DFT results

- HfSiO₄ [I4₁/amd, no. 141], defect pair of boron at the silicon position and titanium at the hafnium position, charge 0, spin 1/2, about Cs symmetry, nucleus: Si with 4 O at 1.62 to 1.64 Å, 3.14 Å from the atom with the most spin: HSE06 (remark: a lower, rearranged state exists; the isotropic part lacks core polarization) isotropic part of the ²⁹Si hyperfine tensor 1.44 MHz, ²⁹Si anisotropic HFCC A_aniso (A∥ = A_iso + 2A_aniso) -0.41 MHz
- Ru₂Al₃ [I4/mmm, no. 139], rhenium diffusing by the vacancy mechanism, Al-site substitutional–vacancy pair, vacancy also on the Al site: r²SCAN (remark: not checked against measurements) solute–vacancy binding energy (positive = attractive) 0.43 eV
- amorphous oxide of In and Ga in the atomic ratio 1:1, Ga atom (bonded to 4 O; 3.87 Å from the defect) at an O vacancy holding one H (charge +1; as H on metal; the missing O was bonded to 2 In and 2 Ga; nearest metals Ga at 2.1 Å, In at 2.2 Å, Ga at 2.4 Å, In at 2.9 Å and In at 3.4 Å): LAK on r2SCAN geometries (remark: such values missed their lab check; a learned potential made the glass; the structure isn't a minimum in HSE06; the sign means little, as η is near 1) ⁷¹Ga QCC (C_Q) -19.7 MHz
- InP [F-43m], ordered alloy with Sb on 1 of 8 P sites, neutral In8P7Sb cell of symmetry F-43m, in shear on (111) along [11-2], other stresses relaxed: r²SCAN τ_true(γ = 35%) 3.78 GPa